Simulation summary

With HSE06, we obtain for Na₃SiO₃(NH₂) (No. 2) a calculated least direct gap of 5.43 eV.
With r²SCAN, we obtain for Mg8Mn3O11 (R-3m) a volume of 9.7 Å³/atom.
Calculations on the (0001) surface of Ba3ZnO4 (R-3c) with r2SCAN+rVV10 yield a semilocal electron affinity of 0.56 eV and a semilocal ionisation energy of 3.02 eV.
Calculations on CeTe2S (Cmcm) with r2SCAN+rVV10 yield a density of 6.31 g/cm³, an energy above competing phases of -2 meV/atom, a cohesive energy of 4.51 eV/atom and a states at Fermi level of 0.24 per eV per atom.
With r²SCAN, we obtain for Y₄Te₂Se (No. 166) (remark: the magnetic order is undecided) a net moment of 0.19 μB/atom.
With r²SCAN, we obtain for Ag₂GaTe₃ (No. 9) a shear modulus of 10 GPa and a Young's modulus of 27 GPa.
With r²SCAN, we obtain for the (120) surface plane of LuGaN₂ (No. 33) a surface energy of 1.59 J/m2.
Calculations on Ti₃InC₂ MAX phase with PBEsol yield a shear modulus of 121 GPa and a Young's modulus of 292 GPa.
With r2SCAN with spin-orbit coupling, by independent particles and with the shift to G0W0's gap, where absorption reaches 1 per μm, we obtain for Mg₃Nb₆O₁₁ (No. 164) (gap: G0W0, wavelength: 589, thickness: 500) (remark: by direct transitions alone, 0.48 eV above the indirect gap) a photon energy at which absorption reaches 1 per μm with spin-orbit coupling of 1.65 eV.
With r²SCAN, we obtain for Zn7Au(O2)8 (P-1) a volume of 10.1 Å³/atom.
With r2SCAN+rVV10, we obtain for Sb₄Te₂Se (No. 166) a volume of 31.0 Å³/atom.
Calculations on the (100) surface plane of Mn₅Co₆Al (No. 65) with r²SCAN yield a surface energy of 2.41 J/m2.
Calculations on o-ScRuSi with r²SCAN yield a shear modulus of 59 GPa and a Young's modulus of 158 GPa.
Calculations on ZrCd₇Sb₁₆ (No. 5) with r2SCANh yield a volume of 31.5 Å³/atom.
Calculations on Hf₇SiO₁₆ (No. 1) with r²SCAN yield a density of 9.46 g/cm³, an energy above competing phases of 96 meV/atom and a cohesive energy of 7.56 eV/atom.
Calculations on Hf₂ZrGaN (No. 63) with r²SCAN yield a density of 10.67 g/cm³, an energy above competing phases of 5 meV/atom, a cohesive energy of 6.39 eV/atom and a states at Fermi level of 0.48 per eV per atom.
With r2SCAN+rVV10, we obtain for SrNiSn₄ (No. 63) a volume of 24.2 Å³/atom.
Calculations on Mo₂Zn₉Ga₃ (No. 164) with r2SCAN+rVV10 yield an energy of formation of -0.11 eV/atom.
Calculations on the (001) surface plane of CuGa₃As₂Te₂ (No. 115) with the study of adsorption in HSE06 (starting from r2SCAN's structures) yield an adsorption energy of CO by HSE06 of -0.58 eV.
With HSE06+D3, we obtain for Tm3Ga5O12 (Ia-3d) (remark: 4f levels left out) a calculated least direct gap of 5.49 eV and a calculated band gap with spin-orbit coupling of 5.48 eV.
With r2SCAN, harmonic, we obtain for MnPdAs (P-62m) a lowest optical phonon at Γ (negative if imaginary) by r2SCAN of 32 cm⁻¹, a highest phonon at Γ without the LO shift by r2SCAN of 223 cm⁻¹, a lowest phonon among the waves that double the cell (negative if imaginary) by r2SCAN of 10 cm⁻¹, a most imaginary phonon (negative, or 0 if there is none) by r2SCAN of 0 cm⁻¹, a top of the phonon spectrum by r2SCAN of 241 cm⁻¹ and a mean phonon frequency by r2SCAN of 126 cm⁻¹.
Calculations on the (001) surface plane of Sc₃Ge₂ (No. 127) with r²SCAN (remark: on the Sc side of (001), with the saddle 0.49 eV below the gas) yield a barrier to splitting gaseous NH3 in r2SCAN of 0.00 eV.
Calculations on BaCa₇Zr₁₂O₃₂ (No. 8) with r²SCAN yield a volume of 14.6 Å³/atom.
With NEVPT2, we obtain for Mg₂ZnO₃ (No. 164) an energy of Ni²⁺'s ³T2 band of 1.137 eV, an energy of Ni²⁺'s ³T1(F) band of 1.91 eV and an energy of Ni²⁺'s ³T1(P) band of 3.46 eV.
With r2SCAN+rVV10, we obtain for rorisite (CaClF) (P4/nmm) a density of 3.11 g/cm³, an energy above competing phases of -44 meV/atom and a cohesive energy of 5.07 eV/atom.
Calculations on CsCl-type TiRu with r²SCAN yield a bulk modulus of 231 GPa.
Calculations on GdB₂O₄F (No. 14) with r²SCAN yield a net moment of 0.00 μB/atom.
With r²SCAN, we obtain for Ho₃Cu₇Si₄ (No. 12) a volume of 15.3 Å³/atom.
With r²SCAN, we obtain for AgCd₁₅O₈Te₈ (No. 5) (remark: the magnetic order is undecided) a largest atomic moment of 0.18 μB, a magnetisation of 0.02 T and a lead of parallel spins over the best other order of 0.0 meV per magnetic atom.
Calculations on TaPd2 (Immm) with r²SCAN yield a calculated band gap of 0.00 eV.
With HSE06+D3, we obtain for chalcopyrite AgAlS2 (I-42d) a net moment of 0.00 μB/atom.
With r2SCANh, we obtain for Lu₁₅InO₁₆Se₈ (No. 8) an energy of formation of -3.25 eV/atom.